Task: estimate the r2SCAN+rVV10 with HSE06 band edges + a hydrogenic model with r2SCAN's band mass result for carbon incorporated on the arsenic sublattice in In₃AlAs₄ in P4̄3m, #215 (atomically ordered alloy) (remark: spin-orbit coupling matters here, and is left out; this method missed its lab check).
Answer: transition level ε(0/1−) measured from the VBM 0.04 eV and transition level ε(0/1−) measured down from the CBM 0.99 eV

Task: estimate the DD-RSH-CAM result for an interstitial nickel atom in Pb₂ZrTiO₆ (lead zirconate titanate 50/50) in R3m, #160 (remark: a lower state may be missing; less sure for a partly filled d or f shell; a charge may not be stable; this method missed its lab check).
Answer: transition level ε(4+/3+) measured from the VBM 0.43 eV, transition level ε(4+/3+) measured down from the CBM 3.96 eV, transition level ε(3+/2+) measured from the VBM 0.44 eV and transition level ε(3+/2+) measured down from the CBM 3.94 eV

Task: estimate the DD-RSH-CAM result for an interstitial potassium atom in rutile titania (remark: a lower state may be missing; this method missed its lab check).
Answer: transition level ε(1+/0) measured from the VBM 3.39 eV and transition level ε(1+/0) measured down from the CBM 0.69 eV

Task: estimate the HSE06 result for fluorine incorporated on the oxygen sublattice next to a missing tin atom in rutile stannic oxide in P4₂/mnm, #136 (global-minimum configuration found for each charge state) (remark: not checked against measurements).
Answer: transition level ε(2−/3−) measured from the VBM 2.14 eV, dε(-2/-3)/dP, referenced to the VBM 7 meV/GPa and pressure derivative of the (-2/-3) level depth below the conduction-band minimum 48 meV/GPa

Task: estimate the DD-RSH-CAM result for tungsten incorporated on the yttrium sublattice in yttrium aluminum garnet (Y₃Al₅O₁₂) (remark: spin-orbit coupling matters here, and is left out; less sure for a partly filled d or f shell; the carriers may be the host's own; a charge may not be stable; the host's gap may be too wide).
Answer: transition level ε(0/1−) measured from the VBM 7.13 eV and transition level ε(0/1−) measured down from the CBM 0.96 eV

Q: What does HSE06 give for substitutional defect P_Se in an unsupported 1T-PtSe₂ sheet one monolayer thick (remark: such values missed their lab check)?
A: The transition level ε(1+/0) measured from the VBM is 0.15 eV, the transition level ε(1+/0) measured down from the CBM is 1.83 eV, the (+1/0) charge transition level relative to the vacuum level is -5.98 eV, the transition level ε(0/1−) measured from the VBM is 1.19 eV, the transition level ε(0/1−) measured down from the CBM is 0.79 eV and the (0/-1) charge transition level relative to the vacuum level is -4.94 eV.

Q: What does HSE06 give for chromium incorporated on the magnesium sublattice in B1 magnesia (global-minimum configuration found for each charge state) (remark: not checked against measurements)?
A: The transition level ε(1+/0) measured from the VBM is 4.48 eV, the dε(+1/0)/dP, referenced to the VBM is 25 meV/GPa and the pressure derivative of the (+1/0) level depth below the conduction-band minimum is 40 meV/GPa.

Task: estimate the DD-RSH-CAM result for tin incorporated on the lead sublattice in PbZrO₃ (lead zirconium oxide) in Pbam, #55 (at the 4g position with 4 O nearest neighbors at 2.50 Å on average) (remark: a charge may not be stable; the carriers may be the host's own).
Answer: transition level ε(0/2−) measured from the VBM 4.18 eV and transition level ε(0/2−) measured down from the CBM 0.20 eV

Q: What does r2SCAN with HSE06 band edges give for Pt on Ge's site in zinc-blende GeSi in F-43m (remark: spin-orbit coupling matters here, and is left out; less sure for a partly filled d or f shell; a charge may not be stable)?
A: The transition level ε(1−/2−) measured from the VBM is 1.08 eV and the transition level ε(1−/2−) measured down from the CBM is 0.02 eV.

Task: estimate the r2SCAN with HSE06 band edges result for an interstitial ruthenium atom in GaAl₇N₈ in Cm, #8 (atomically ordered alloy) (remark: a lower state may be missing; less sure for a partly filled d or f shell; the host's gap may be too narrow).
Answer: transition level ε(0/1−) measured from the VBM 4.03 eV, transition level ε(0/1−) measured down from the CBM 1.20 eV, transition level ε(1−/2−) measured from the VBM 4.78 eV and transition level ε(1−/2−) measured down from the CBM 0.45 eV

Task: estimate the HSE06 result for iron incorporated on the tantalum sublattice in Ta₃N₅ (tritantalum pentanitride) in Cmcm, #63 (Wyckoff position 4c, coordinated by 6 N at an average distance of 2.08 Å) (remark: less sure for a partly filled d or f shell; this method missed its lab check).
Answer: transition level ε(4+/3+) measured from the VBM 0.62 eV and transition level ε(4+/3+) measured down from the CBM 1.65 eV

Task: estimate the r²SCAN result for an excess Cu atom in non-crystalline Zn₂SiO₄ (mean over the most stable site of each cell) (remark: not checked against measurements; a learned potential made the glass; a charge between them is left out, as it didn't stay on the guest).
Answer: transition level ε(1+/1−) measured from the VBM 2.54 eV